Calculated properties

## BeGa2O4 (I-42d), temperature: 300
Boltzmann equation in r2SCAN results
average lattice thermal conductivity at 300 K from the Boltzmann transport equation with r2SCAN: 24.49 W m⁻¹ K⁻¹
r2SCAN BTE phonon thermal conductivity κph in the direction of poorest heat conduction at 300 K: 23.95 W m⁻¹ K⁻¹
κL,max/κL,min at 300 K (r2SCAN, BTE): 1.07
mean fractional phonon linewidth at T = 300 K from r²SCAN Boltzmann transport calculations: 0.63 %
wave-like tunneling fraction of the lattice thermal conductivity at 300 K from the Boltzmann transport equation with r2SCAN: 1.48 %